Computed values

Task: estimate the rev-vdW-DF2 result for the band of the rock of CH3 bonded to Si (mixed with the antisymmetric Si-C stretch of CH3 bonded to Si; the 3rd highest in wavenumber of 3 such; 2 modes per cell) at the reacting site after the step Si-H* + SiMe3(NMe2) → Si-SiMe3* + HNMe2 on H-passivated Si(110) surface with one H bonded to each top-layer Si (1.3 nm² cell) (remark: the product may have lower forms).
Answer: mean harmonic wavenumber weighted by IR intensity 672 cm⁻¹

Task: estimate the r2SCAN+rVV10 result for the band of the Si-O stretch of O bonded to Hf and Si (mixed with the bend of OH bonded to Hf and Si; motion of the slab's own bonds; the lower in wavenumber of 2 such; one mode per cell) at the reacting site before the step O-H* + (O)2HfCl2* → (O)3HfCl* + HCl (earlier: HfCl4 binds at O-H and loses Cl as HCl, then the grafted group loses Cl as HCl to another O-H) on amorphous SiO2 with 4.1 OH per nm² (1.5 nm² cell) (remark: such values missed their lab check in r2SCAN+rVV10; one small patch, and a learned potential made the glass).
Answer: harmonic frequency 1016 cm⁻¹

Task: estimate the rev-vdW-DF2 result for the band of the antisymmetric Si-N stretch of NH bonded to two Si (mixed with the bend of NH bonded to two Si; one mode per cell) at the reacting site after the step N-H* + MoF6 → N-MoF5* + HF on β-Si₃N₄(0001) surface terminated with 6.0 NH₂ and 6.0 NH per nm² (1.5 nm² cell) (remark: such values missed their lab check in r2SCAN+rVV10; the product may have lower forms; less sure, as it couples to atoms that were held).
Answer: harmonic frequency 916 cm⁻¹

Q: What does PBEsol at r2SCAN's lattice give for a nearest-neighbor Oᵢ–Nᵢ pair in 4H-SiC (4H polytype, charge +1, Cs symmetry, local vibrational mode: the 3rd highest of 5 found about its light atoms, shared by the defect's N and O)?
A: The harmonic vibrational frequency is 1014 cm⁻¹.